DFT results

| Formula | Symmetry | Functional | Result |
|---|---|---|---|
| Sc4NiRu2 | R-3m | DFT (r2SCAN) | worst-axis ρ$_{0λ}$ 31.2 ×10⁻¹⁶ Ω m² |
| Ba3Al2Te6 | C2/c | r2SCAN+rVV10 shifted to the HSE06 gap | n (E ∥ c, λ = 589 nm) 2.69; refractive index along the b axis at 589 nm 2.73; refractive index n along [100] at λ = 589 nm 2.77 |
| MnSbO$_4$ | No. 65 | r2SCAN+U shifted to the HSE06 gap | direct absorption edge (α = 1 μm⁻¹) 3.50 eV; calculated energy difference ΔE (absorption onset minus band gap) 0.08 eV; direct absorption edge (α = 10 μm⁻¹) 4.91 eV; direct absorption coefficient at 589 nm 0.00 per μm; η$_{max}$ of an ideal 0.5 μm thick solar cell (direct transitions only) 1.2 % |
| sodium octafluoroprotactinate(V) (Na$_3$PaF$_8$) | No. 221 | r2SCAN+SOC | valence-band spin-splitting energy 0.00 meV; valence-band spin-splitting strength α$_v$ 0.00 eV Å; spin-splitting energy ΔE (CB) 0.00 meV; spin-splitting coefficient α$_{CB}$ 0.00 eV Å |
| SnLiKF$_6$ | No. 163 | DFT (r2SCAN) | ⟨V$_{Bader}$⟩(K) 20.5 Å3; ⟨V$_{Bader}$⟩(Li) 3.0 Å3; ⟨V$_{Bader}$⟩(Sn) 9.3 Å3; ⟨V$_{Bader}$⟩(F) 16.7 Å3 |
| Fe$_{15}$O$_{16}$ | No. 12 | r2SCAN+U | energy above the convex hull 57 meV atom⁻¹; crystal density 5.52 g/cm³ |
| In$_3$Zr$_5$Se | No. 193 | DFT (r2SCAN) | plasma frequency ω$_p$ 2.07 eV; Fermi velocity v$_F$ (rms) 2.40 ×10⁵ m/s; resistivity–mean free path product (ρλ) 29.6 ×10⁻¹⁶ Ω m²; smallest principal plasma frequency 1.90 eV; Drude plasma energy (maximum over directions) 2.38 eV; resistivity–mean free path product along the best axis 23.3 ×10⁻¹⁶ Ω m² |
| Sn$_3$Sr$_5$F | No. 140 | DFT (r2SCAN) | tin 5s occupation number per atom 1.7; centre of gravity of the occupied Sn 5s states with respect to the Fermi energy -6.52 eV; tin 5p occupation number per atom 4.0; centre of gravity of the occupied Sn 5p states with respect to the Fermi energy -1.09 eV; fluorine 2p occupation number per atom 5.8; centre of gravity of the occupied F 2p states with respect to the Fermi energy -6.96 eV |
| InMoTi$_2$ | No. 123 | DFT (r2SCAN) | V/N 17 A^3/atom |
| MoPbP$_2$O$_8$ | No. 15 | r2SCAN+U | crystal density 5.03 g/cm³ |
| Y6Au2Zn | Immm | DFT (r2SCAN) | worst-axis ρ$_{0λ}$ 47.9 ×10⁻¹⁶ Ω m² |
| V$_5$WP$_6$O$_{24}$ | No. 1 | r2SCAN+U shifted to the HSE06 gap | calculated energy difference ΔE (absorption onset minus band gap) 0.01 eV; direct absorption edge (α = 10 μm⁻¹) 3.63 eV; direct absorption coefficient at 589 nm 0.019 per μm; η$_{max}$ of an ideal 0.5 μm thick solar cell (direct transitions only) 19.1 % |